Q: What does r²SCAN+rVV10 give for orthorhombic Cs$_{2}$Sn$_{2}$ICl$_{5}$ (Amm2)?
A: The mean Bader charge on cesium atoms is 0.88 e, the mean Bader charge on tin atoms is 1.27 e, the mean Bader charge on iodine atoms is -0.62 e and the mean Bader charge on chlorine atoms is -0.74 e.

Task: estimate the r²SCAN result for rhombohedral TaV$_{2}$C$_{2}$ (R$\bar{3}$m).
Answer: mean Bader charge on tantalum atoms 1.85 e, mean Bader charge on vanadium atoms 0.94 e and mean Bader charge on carbon atoms -1.86 e

Q: What does r²SCAN give for monoclinic NaEr(PO$_{4}$)F (C2/m)?
A: The mean Bader charge on sodium atoms is 0.90 e, the mean Bader charge on erbium atoms is 2.34 e, the mean Bader charge on phosphorus atoms is 3.88 e, the mean Bader charge on oxygen atoms is -1.57 e and the mean Bader charge on fluorine atoms is -0.83 e.

Q: What does r²SCAN give for monoclinic Hf$_{3}$ZnGa$_{3}$ (C2/m)?
A: The mean Bader charge on hafnium atoms is 1.36 e, the mean Bader charge on zinc atoms is -0.61 e and the mean Bader charge on gallium atoms is -1.16 e.

Q: What does r²SCAN give for Ca3CoGa3Ge2 (P-62m)?
A: The mean Bader charge on calcium atoms is 1.33 e, the mean Bader charge on cobalt atoms is -0.55 e, the mean Bader charge on gallium atoms is -0.26 e and the mean Bader charge on germanium atoms is -1.32 e.

Q: What does r²SCAN+rVV10 give for monoclinic Hg$_{3}$HfSe$_{2}$Cl$_{6}$ (P2$_{1}$/c)?
A: The mean Bader charge on mercury atoms is 0.58 e, the mean Bader charge on hafnium atoms is 2.50 e, the mean Bader charge on selenium atoms is -0.12 e and the mean Bader charge on chlorine atoms is -0.67 e.

Q: What does r²SCAN give for orthorhombic Y$_{3}$RhIr$_{2}$In$_{2}$Ge (Amm2)?
A: The mean Bader charge on yttrium atoms is 1.70 e, the mean Bader charge on rhodium atoms is -1.18 e, the mean Bader charge on iridium atoms is -1.86 e, the mean Bader charge on indium atoms is 0.02 e and the mean Bader charge on germanium atoms is -0.23 e.

Task: estimate the r²SCAN result for monoclinic Mg$_{3}$MnS$_{4}$ (P2/c).
Answer: mean Bader charge on magnesium atoms 1.71 e, mean Bader charge on manganese atoms 1.31 e and mean Bader charge on sulfur atoms -1.61 e

Task: estimate the r²SCAN+U result for monoclinic CuCo$_{3}$(PO$_{4}$)$_{4}$ (Pm).
Answer: mean Bader charge on copper atoms 1.40 e, mean Bader charge on cobalt atoms 1.79 e, mean Bader charge on phosphorus atoms 3.87 e and mean Bader charge on oxygen atoms -1.39 e

Task: estimate the r²SCAN+rVV10 result for monoclinic Rb$_{2}$SrThSe$_{4}$ (P2/m).
Answer: mean Bader charge on rubidium atoms 0.79 e, mean Bader charge on strontium atoms 1.50 e, mean Bader charge on thorium atoms 2.26 e and mean Bader charge on selenium atoms -1.34 e

Task: estimate the r²SCAN result for monoclinic lanthanum nickel dicarbide (LaNiC$_{2}$) (Cc).
Answer: mean Bader charge on lanthanum atoms 1.63 e, mean Bader charge on nickel atoms 0.13 e and mean Bader charge on carbon atoms -0.88 e

Q: What does r²SCAN give for orthorhombic MgTi$_{2}$Pt$_{3}$ (Cmmm)?
A: The mean Bader charge on magnesium atoms is 1.60 e, the mean Bader charge on titanium atoms is 1.47 e and the mean Bader charge on platinum atoms is -1.52 e.

Task: estimate the r²SCAN result for tetragonal VCoAl$_{5}$ (P4/mmm).
Answer: mean Bader charge on vanadium atoms 0.43 e, mean Bader charge on cobalt atoms -3.90 e and mean Bader charge on aluminum atoms 0.69 e

Task: estimate the r²SCAN+rVV10 result for triclinic KHg$_{2}$SeBr$_{8}$ (P$\bar{1}$).
Answer: mean Bader charge on potassium atoms 0.85 e, mean Bader charge on mercury atoms 0.71 e, mean Bader charge on selenium atoms 0.70 e and mean Bader charge on bromine atoms -0.37 e

Q: What does r²SCAN give for tetragonal Pt$_{5}$ZnAs (P4/mmm)?
A: The mean Bader charge on platinum atoms is -0.25 e, the mean Bader charge on zinc atoms is 0.85 e and the mean Bader charge on arsenic atoms is 0.43 e.

Q: What does r²SCAN give for orthorhombic Mg$_{5}$AgIn$_{2}$ (Imm2)?
A: The mean Bader charge on magnesium atoms is 1.31 e, the mean Bader charge on silver atoms is -2.32 e and the mean Bader charge on indium atoms is -2.11 e.

Task: estimate the r²SCAN result for Ni2Pd3Au (P4/mmm).
Answer: mean Bader charge on nickel atoms 0.32 e, mean Bader charge on palladium atoms -0.17 e and mean Bader charge on gold atoms -0.11 e

Q: What does r²SCAN+rVV10 give for monoclinic C$_{7}$H$_{9}$NO (Pc)?
A: The mean Bader charge on carbon atoms is 0.11 e, the mean Bader charge on hydrogen atoms is 0.19 e, the mean Bader charge on oxygen atoms is -1.23 e and the mean Bader charge on nitrogen atoms is -1.22 e.

Task: estimate the r²SCAN result for tetragonal ScMg$_{4}$ (I4/m).
Answer: mean Bader charge on scandium atoms 0.64 e and mean Bader charge on magnesium atoms -0.16 e

Task: estimate the r²SCAN result for tetragonal Ca$_{2}$Zn$_{3}$Ga$_{5}$ (P$\bar{4}$m2).
Answer: mean Bader charge on calcium atoms 1.39 e, mean Bader charge on zinc atoms -0.35 e and mean Bader charge on gallium atoms -0.35 e

Q: What does r²SCAN+rVV10 give for RbZnInCl6 (P-31c)?
A: The mean Bader charge on rubidium atoms is 0.89 e, the mean Bader charge on zinc atoms is 1.24 e, the mean Bader charge on indium atoms is 1.76 e and the mean Bader charge on chlorine atoms is -0.65 e.

Task: estimate the r²SCAN+rVV10 result for tetragonal Na$_{2}$HgSiS$_{4}$ (I$\bar{4}$).
Answer: mean Bader charge on sodium atoms 0.86 e, mean Bader charge on mercury atoms 0.58 e, mean Bader charge on silicon atoms 2.71 e and mean Bader charge on sulfur atoms -1.25 e

Task: estimate the r²SCAN result for monoclinic Ca$_{4}$Au$_{5}$Sn$_{3}$ (Cm).
Answer: mean Bader charge on calcium atoms 1.44 e, mean Bader charge on gold atoms -1.04 e and mean Bader charge on tin atoms -0.18 e

Q: What does r²SCAN give for tetragonal Zr$_{2}$CrIr$_{2}$CuAl$_{2}$ (P$\bar{4}$m2)?
A: The mean Bader charge on zirconium atoms is 1.57 e, the mean Bader charge on chromium atoms is 0.25 e, the mean Bader charge on iridium atoms is -2.90 e, the mean Bader charge on copper atoms is -0.53 e and the mean Bader charge on aluminum atoms is 1.46 e.

Q: What does r²SCAN give for tetragonal Hf$_{4}$Fe$_{4}$Si$_{7}$ (I4/mmm)?
A: The mean Bader charge on hafnium atoms is 1.43 e, the mean Bader charge on iron atoms is -0.31 e and the mean Bader charge on silicon atoms is -0.64 e.

Q: What does r²SCAN give for cubic Ra$_{2}$YbSnO$_{6}$ (Fm$\bar{3}$m)?
A: The mean Bader charge on radium atoms is 1.62 e, the mean Bader charge on ytterbium atoms is 2.21 e, the mean Bader charge on tin atoms is 2.53 e and the mean Bader charge on oxygen atoms is -1.33 e.

Q: What does r²SCAN give for orthorhombic Zr$_{2}$NiIr (Amm2)?
A: The mean Bader charge on zirconium atoms is 1.59 e, the mean Bader charge on nickel atoms is -1.19 e and the mean Bader charge on iridium atoms is -1.99 e.

Q: What does r²SCAN give for hexagonal BaMg$_{6}$Sn$_{4}$ (P$\bar{6}$m2)?
A: The mean Bader charge on barium atoms is 1.20 e, the mean Bader charge on magnesium atoms is 1.44 e and the mean Bader charge on tin atoms is -2.47 e.

Q: What does r²SCAN give for Hf2TaN4 (Fd-3m)?
A: The mean Bader charge on hafnium atoms is 2.33 e, the mean Bader charge on tantalum atoms is 2.48 e and the mean Bader charge on nitrogen atoms is -1.78 e.

Task: estimate the r²SCAN+rVV10 result for monoclinic K$_{2}$Zn$_{2}$CrSe$_{4}$ (C2/m).
Answer: mean Bader charge on potassium atoms 0.81 e, mean Bader charge on zinc atoms 0.79 e, mean Bader charge on chromium atoms 1.08 e and mean Bader charge on selenium atoms -1.07 e

Task: estimate the r²SCAN result for hexagonal Ca$_{2}$Ni$_{3}$Zn (P6$_{3}$/mmc).
Answer: mean Bader charge on calcium atoms 1.25 e, mean Bader charge on nickel atoms -0.73 e and mean Bader charge on zinc atoms -0.31 e

Task: estimate the r²SCAN result for rhombohedral RbKB2H8 (R-3m).
Answer: mean Bader charge on rubidium atoms 0.86 e, mean Bader charge on potassium atoms 0.86 e, mean Bader charge on boron atoms 1.80 e and mean Bader charge on hydrogen atoms -0.67 e